DFT results

formula; symmetry; system; functional; remark; result
Pca2_1 ZrO2 (100) slab in vacuum (6 cation layers); -; polar axis along c, 2 O replaced by NH on each surface per 26 Å² cell; r2SCAN+rVV10; not checked against measurements; "mean bond length of O bound to 3 cations (at the surface) 2.09 Å; mean Bader charge of O bound to 3 cations (at the surface) -1.33 e"
gaseous WO(OMe)⁻; -; triplet, anion of: methoxooxotungsten; ωB97X-D3(BJ); a ground state's spin is unsure; "zero-point energy 1.178 eV; lowest harmonic wavenumber 8 cm-1; highest harmonic wavenumber 3034 cm-1"
magnesium oxide; Fm-3m, cubic; interstitial hydrogen atom complexed with a magnesium vacancy defect, charge +1, spin 1, about Cs symmetry, nucleus: O with 6 Mg at 2.08 to 2.14 Å, 2.94 Å from the atom with the most spin, mean of 4 alike; r2SCAN on HSE06 geometries; "HSE06, which gave the structure, may spread the hole too far; in a test radical the isotropic part was over 25% off the all-electron value"; "isotropic ¹⁷O hyperfine coupling a -1.93 MHz; axial ¹⁷O hyperfine coupling b (A∥ = a + 2b) -3.04 MHz"
gaseous MoF4Cl; -; -; PBE0-D3(BJ); -; "shortest Mo-F distance (centre to ligand) 1.797 Å; longest Mo-F distance (centre to ligand) 1.867 Å; Mo-Cl distance (centre to ligand) 2.213 Å; intrinsic atomic orbital charge on the central Mo 1.95 e; Bader charge on the central Mo 2.73 e"
amorphous mixed oxide of indium, gallium and zinc in the atomic proportions 3:1:2; -; "H atom (neighbours In at 1.77 Å (which has 4 O), In at 2.34 Å (5 O), In at 2.35 Å (5 O); nearest O at 2.43 and 2.68 Å) at an O vacancy holding one H (charge +1; as H on metal; the missing O was bonded to 4 In; nearest metals In at 2.0 Å, In at 2.3 Å, In at 2.4 Å, In at 2.4 Å and In at 3.4 Å)"; HSE06 on r2SCAN geometries; "such values missed their lab check, which had only other elements; a learned potential made the glass; the structure isn't a minimum in HSE06; includes a lasting rearrangement of the glass"; "quadrupole coupling C_Q of ²H 0.050 MHz; field-gradient asymmetry η 0.11"
α-quartz SiO2(10-10) with 7.6 vicinal silanols per nm²; -; "Hf atom (in Cl3Hf; bonded to 3 Cl, and to 3 O of the surface) of the adsorbed product of the step O-H* + HfCl4 → O-HfCl3* + HCl, coverage 0.76 per nm²"; r2SCAN ΔSCF on r2SCAN+rVV10 geometries; "not checked against measurements; the product may have lower forms; less sure for a transition metal in a compound"; "core-level Hf 4f7/2 binding-energy shift (relative to Hf bonded to 4 Cl in gaseous HfCl4) -1.04 eV; initial-state part of the Hf 4f7/2 shift (relative to Hf bonded to 4 Cl in gaseous HfCl4) -0.33 eV; final-state (screening) part of the Hf 4f7/2 shift (relative to Hf bonded to 4 Cl in gaseous HfCl4) -0.71 eV"
substitutional Mn on the W site with an adjacent H adatom in freestanding single-layer 2H-WSe2; -; -; dielectric-dependent range-separated hybrid r2SCAN; "the same atoms are lower as another defect; such values missed their lab check"; "transition level above valence band (+1/0) 0.72 eV; transition level below conduction band (+1/0) 1.86 eV; transition level relative to the vacuum level (+1/0) -5.05 eV; transition level above valence band (0/-1) 1.58 eV; transition level below conduction band (0/-1) 1.00 eV; transition level relative to the vacuum level (0/-1) -4.19 eV"
initially bare a-InGaZnO4 after replacement of 1.7 O/nm² with Br (2 Br per O replaced); -; lateral cell area of 1.16 nm²; HSE06//r2SCAN+rVV10; one patch of a glass that a learned potential made; shift of the vacuum level from the unmodified surface (against the potential deep in the slab) 0.28 eV
gaseous In(NMe3)⁺; -; singlet, cation of: (trimethylamine)indium; ωB97X-D3(BJ); -; In-N distance 2.393 Å
the gas-phase reaction H2O + Si(NH2)4 → NH3 + Si(OH)(NH2)3; -; "second reactant: a molecular model of an amino group; surface modeled: silicon nitride"; r2SCAN-D4//ωB97X-D3(BJ); not checked against measurements; activation enthalpy at 298 K (from separated reactants, singlet path) 59.8 kJ/mol
anion fragmentation (MgH(NH2)⁻ → MgH + NH2⁻, gas phase); -; -; ωB97M-V//ωB97X-D3(BJ); "not checked against measurements; the ion is at best metastable"; dissociation energy at 0 K 3.00 eV
otherwise H-covered 4H-SiC(000-1) with bilayer steps; -; reaction AlCl3(g) → AlCl2* + Cl* (dissociative adsorption) at two neighbouring atoms of a step's edge (bare Si and bare Si), 2.62 nm² cell; RPBE//r2SCAN+rVV10; "not checked against measurements; a structure isn't fully relaxed; its electronic state is in doubt"; adsorption energy before reaction (negative if bound) -2.21 eV
pristine Ru(0001); -; "reaction PhSH → SPh* + H* (by S-H scission; PhSH = benzenethiol), lateral cell area: 1.01 nm²"; optB88-vdW//r2SCAN+rVV10; not checked against measurements; reaction energy (from the separated reactants to the adsorbed products, with the surface annealed) -4.16 eV
(111) surface of iridium with 25% of its fcc hollows occupied by oxygen in a 2×2 superstructure; -; "Si atom (in ClHSi; bonded to H and Cl, and to O and Ir of the surface) of reacted SiH2Cl2 (split into ClHSi (on Ir and O), OH (with O from the slab, with no bond to the surface) and Cl (on Ir)), surface coverage 0.98 nm⁻²"; r2SCAN on r2SCAN+rVV10 geometries; other products may be lower; "Bader charge of Si (ground state) 2.56 e; Bader charge of Si (with the core hole, counting its charge) 1.73 e; adsorbate's gain of Bader electrons with the core hole (which overstates the charge transfer) 1.34"
Te-doped Ge (Fd-3m, 6.8×10²⁰ cm⁻³, 1.56 at.% substitutional Te); -; periodic neutral impurities, r2SCAN lattice of the undoped host, spin-orbit coupling neglected, conduction band minimum taken at the L point; LAK on r2SCAN geometries; "not checked against measurements; the sampled k-points may miss some valleys"; Fermi level above the conduction band edge (undoped host with as many electrons in jellium) 0.485 eV
diamond cubic silicon; -; indium substitutional, 1×10²⁰ cm⁻³ of defects in the -1 charge state, neglecting phonon-carrier scattering; HSE06 (partly with r2SCAN force constants) + T-matrix and Boltzmann transport; the same calculation in r2SCAN missed its lab check on dopants that give free carriers; "mean phonon-defect scattering rate (1 THz) 0.38 ns⁻¹; mean phonon-defect scattering rate (1.5 THz) 3.4 ns⁻¹; mean phonon-defect scattering rate (2 THz) 41 ns⁻¹; mean phonon-defect scattering rate (3 THz) 93 ns⁻¹; mean phonon-defect scattering rate (4 THz) 96 ns⁻¹; mean phonon-defect scattering rate (6 THz) 93 ns⁻¹"
SiH3CH3 adsorbate on the silicon-terminated (112) face of tetragonal-phase MoSi2; -; -; detailed balance with unit sticking on optB88-vdW//rev-vdW-DF2; the same calculation in rev-vdW-DF2 missed its lab check on binding energies; "log10 of the desorption rate constant in s⁻¹ (200 °C) 11.1; log10 of the desorption rate constant in s⁻¹ (300 °C) 11.6; log10 of the desorption rate constant in s⁻¹ (400 °C) 12.0"
bare Mo(110); -; ordered monolayer of the phosphonic acid C4H11O3P (R-PO(OH)2 → RPO3* + H2, R = butyl), 4.77 molecules per nm², 1 per cell; optB88-vdW on rev-vdW-DF2 geometries; "this kind of calculation missed its lab check; such changes were mostly too negative; noisy by about 0.05 eV"; change in work function on coating -1.27 eV
(CH3)3CN adlayer on the Si-terminated TaSi2(10-12) surface; -; simulation cell of 2.04 nm² in the surface plane; RPBE//rev-vdW-DF2; not checked against measurements; "mean formation energy per adsorbate (0.5 per nm², against CH4(g), NH3(g) and H2(g)) 3.49 eV; mean formation energy per adsorbate (1.0 per nm², against CH4(g), NH3(g) and H2(g)) 3.51 eV; mean formation energy per adsorbate (1.5 per nm², against CH4(g), NH3(g) and H2(g)) 3.52 eV; mean formation energy per adsorbate (2.0 per nm², against CH4(g), NH3(g) and H2(g)) 3.50 eV; mean formation energy per adsorbate (2.5 per nm², against CH4(g), NH3(g) and H2(g)) 3.65 eV; mean formation energy per adsorbate (2.9 per nm², against CH4(g), NH3(g) and H2(g)) 3.84 eV"
CCN* → CN* + C* on Al-terminated γ-TiAl(110); -; -; harmonic transition-state theory on rev-vdW-DF2; this method missed its lab check on barriers; "log10 of the forward rate constant in s⁻¹ (200 °C) 1.6; log10 of the forward rate constant in s⁻¹ (300 °C) 3.7; log10 of the forward rate constant in s⁻¹ (400 °C) 5.1; log10 of the backward rate constant in s⁻¹ (300 °C, per site at unit coverages) 4.8"
amorphous In-Ga oxide (In:Ga = 1:1); -; In atom (bonded to 6 O at 2.10 to 2.32 Å), defect-free, quenched sample 2; LAK on r2SCAN geometries; "such values missed their lab check, which had only other elements; a learned potential made the glass"; quadrupole coupling C_Q of ¹¹⁵In 172 MHz
h-BN-like bulk Al0.67Sc0.33N (layers kept flat) with 6.25% of the cations replaced by Mg and 2.08% of the N atoms removed for charge compensation; -; fully relaxed, single Al29Sc16Mg3N47 SQS; r2SCAN+rVV10; not checked against measurements; energy relative to the wurtzite phase 61.0 meV per formula unit
AlN; P63mc; wurtzite structure, under a constant hydrostatic tension of 2 GPa, in shear on (0001) along [1-100], other stresses relaxed, stress and strain counted from the hydrostatic state; r²SCAN; not checked against measurements; "ideal shear strength (first peak of the true stress) 22.4 GPa; engineering shear strain at the peak stress 29.6 %"
freestanding (001)-oriented monoclinic HfO2 (P21/c) thin film with a thickness of 8 cation layers; -; relaxed in-plane lattice parameters, as-cut surface areas, clean surfaces; r2SCAN+rVV10; not checked against measurements; "mean bond length of O bound to 2 cations (at the surface) 2.00 Å; mean Bader charge of O bound to 2 cations (at the surface) -1.26 e; mean bond length of O bound to 3 cations (at the surface) 2.05 Å; mean Bader charge of O bound to 3 cations (at the surface) -1.29 e; mean bond length of O bound to 4 cations (at the surface) 2.22 Å; mean Bader charge of O bound to 4 cations (at the surface) -1.37 e"